[optB88-vdW on rev-vdW-DF2 geometries] adsorbate-free rutile-type SnO2(110), ordered monolayer of the thiol C6H6S (R-SH → RS* + H*, R = phenyl, H* on a surface anion), molecules packed at 3.11 per nm², 2 to a cell (remark: not checked against measurements; sensitive to the slab's thickness): reaction energy per molecule relative to the uncoated surface and gas-phase molecules (negative = favorable) = -2.19 eV